First-principles data

Zr3CuAl3Ge2 [P-62m] by r2SCAN -> formation energy -0.65 eV/atom